{"compound": "CuInSe2:Zn ([Zn] = 10^15.7 cm⁻³, growth temperature 450 °C, anion share 0.8, Cu share 1)", "method": "Our DFT code (r2SCAN)", "log10 of the hole concentration in cm⁻³": 20.69, "log10 of the compensating charge density in e/cm³": 15.1, "μ − μ_sat [eV]": -0.861}
{"compound": "CdTe with Li impurities at 10^20.7 cm⁻³, grown at 700 °C under conditions corresponding to 1 on a scale from anion-poor (0) to anion-rich (1)", "method": "VASP (PBEsol)", "log10 of the hole concentration in cm⁻³": 19.80, "log10 of the compensating charge density in e/cm³": 19.91, "decimal logarithm of the solubility in atoms per cubic centimetre": 20.90, "μ − μ_sat [eV]": -0.0242}
{"compound": "GaAs with Cd impurities at 10^20.7 cm⁻³, grown at 1000 °C under conditions corresponding to 0 on a scale from anion-poor (0) to anion-rich (1)", "method": "Our DFT code (r2SCAN)", "log10 of the hole concentration in cm⁻³": 20.55, "acceptor level above the valence band maximum [eV]": 0.0278, "μ − μ_sat [eV]": 0.786}
{"compound": "WSe2 with 30% WS2, doped with 10^19.7 cm⁻³ Ta, grown at 950 °C with anion share 0.7", "method": "VASP (PBEsol with hybrid band edges)", "log10 of the hole concentration in cm⁻³": 18.62, "μ − μ_sat [eV]": -0.597}
{"compound": "MgTe–ZnTe mixed crystal with 45% ZnTe and Li impurities at a density of 10^15.4 cm⁻³ (growth conditions: 700 °C, anion share 1)", "method": "VASP (PBEsol with hybrid band edges)", "log10 of the hole concentration in cm⁻³": 15.33, "log10 of the compensating charge density in e/cm³": 14.29, "μ − μ_sat [eV]": -1.01}
{"compound": "ZnTe with dopant densities of 10^18.85 cm⁻³ for Li and 10^20.7 cm⁻³ for S after growth at 770 °C with anion share 0.96", "method": "VASP (PBEsol with hybrid band edges)", "log10 of the hole concentration in cm⁻³": 18.31, "log10 of the compensating charge density in e/cm³": 18.34, "μ − μ_sat [eV]": 0.0540}
{"compound": "ZnSe–ZnTe mixed crystal with 11% ZnTe and Li impurities at a density of 10^17.3 cm⁻³ (growth conditions: 1000 °C, anion share 0.8)", "method": "VASP (PBEsol with hybrid band edges)", "log10 of the hole concentration in cm⁻³": 16.88, "acceptor level above the valence band maximum [eV]": 0.0779, "decimal logarithm of the solubility in atoms per cubic centimetre": 20.85, "μ − μ_sat [eV]": -0.812}
{"compound": "CuI–CuBr mixed crystal with 20% CuBr and Li impurities at a density of 10^16.5 cm⁻³ (growth conditions: 350 °C, anion share 0.4)", "method": "VASP (PBEsol with hybrid band edges)", "log10 of the hole concentration in cm⁻³": 18.20, "log10 of the compensating charge density in e/cm³": 18.69}
{"compound": "Ge with 45% Si, doped with 10^20.55 cm⁻³ Al, grown at 600 °C with 10^−1 bar of hydrogen, annealed at 300 °C", "method": "Our DFT code (r2SCAN)", "log10 of the hole concentration in cm⁻³": 20.55}
{"compound": "900 °C-grown Ge with 10^20.44/cm³ Ga doping and 10^20.7/cm³ Sn co-doping", "method": "Our DFT code (r2SCAN)", "log10 of the hole concentration in cm⁻³": 20.44, "acceptor level above the valence band maximum [eV]": 0.00847}
{"compound": "AlSb with Ge impurities at 10^18.7 cm⁻³, grown at 525 °C under conditions corresponding to 0.4 on a scale from anion-poor (0) to anion-rich (1)", "method": "Our DFT code (r2SCAN)", "log10 of the hole concentration in cm⁻³": 18.70, "μ − μ_sat [eV]": -0.170}
{"compound": "gallium-doped silicon with a dopant concentration of 10^20.3 cm⁻³, grown at 900 °C under a hydrogen partial pressure of 10^−2 bar and subsequently annealed at 675 °C", "method": "HSE (25% exact exchange in Si, 33% in Ge) defect energies in mass action", "log10 of the hole concentration in cm⁻³": 20.30, "μ − μ_sat [eV]": 0.397}